DFT results

Compound  Space group  Case  Functional  Energy cost of the most favorable two-atom site exchange from a machine learning interatomic potential, in cells relaxed by that potential and not by DFT [eV]  Machine-learned potential energy difference, lowest competing ordering minus the given structure, in cells relaxed by that potential and not by DFT (smallest cells, or any size if clearly below that structure) [meV per atom]
FePd8  No. 139  -  a learned potential  0.27  4
ScHf5N4  No. 12  pair: Hf Sc  a learned potential  0.13  16
La2Cu2In  No. 127  pair: Cu In  a learned potential  1.35  122
Ga2GeTe  No. 122  pair: Ge Te  a learned potential  0.63  8
Cu3GaSe4  No. 121  pair: Cu Ga  a learned potential  0.09  -3
CuZn2AlSe4  No. 121  pair: Cu Zn  a learned potential  0.32  3
kesterite Ag2ZnGeS4  -  pair: Ag Zn  a learned potential  0.56  28
LaNi2Rh3  No. 191  pair: Ni Rh  a learned potential  0.30  43
Li5GaGe2O8  No. 9  pair: Ga Li  a learned potential  0.60  2
Mn3Co4Al  Im-3m  pair: Al Mn  a learned potential  0.01  -9
RhIr7  Fm-3m  -  a learned potential  -0.05  -3